| compound | space group | system | functional | remark | Q_vac (equilibrium, from the most stable site) [eV] |
|---|---|---|---|---|---|
| rhenium | P63/mmc | Ru impurity | optB86b-vdW on r2SCAN geometries | the same calculation in r2SCAN missed its lab check on differences between solutes | 5.21 |
| tantalum metal | Im-3m | W impurity | RPBE on r2SCAN geometries | the same calculation in r2SCAN missed its lab check on differences between solutes | 4.24 |